Simulation summary

α-magnesium orthogermanate (temperature: 300) was studied in DFT-HSE06, where its lattice thermal conductivity along the most conductive direction at 300 K from the Boltzmann transport equation with HSE06 equals 8.54 W/mK, its mean phonon thermal conductivity κ$_{ph}$ at 300 K for isotopically pure material (Boltzmann transport, HSE06) equals 7.17 W/mK, its τ$_{4ph}$⁻¹/τ$_{tot}$⁻¹ for heat-carrying phonons at T = 300 K (HSE06, Boltzmann equation) equals 7.3 %, its phonon mean free path at which the normalized cumulative κ$_{L}$ reaches 0.5 (BTE with HSE06, T = 300 K) equals 27.2 nm, its κ$_{lat}$ (a axis, 300 K, HSE06 BTE) equals 4.48 W/mK and its lattice thermal conductivity κ$_{b}$ at 300 K from HSE06 BTE calculations equals 7.96 W/mK. Within r²SCAN with the coupling to phonons, SrPd$_{2}$Ge$_{2}$ [I4/mmm, No. 139] is found to have a r2SCAN Sommerfeld coefficient of 11.08 mJ/(mol K²). Within r²SCAN+rVV10, the (110) surface of Mg2PtO4 [P4322] is found to have an ionization energy of 5.25 eV. Within DFT-r2SCAN, the (001) surface of Pd3Cu13 [P4/mmm] is found to have a γ$_{surf}$ of 1.74 J/m^2.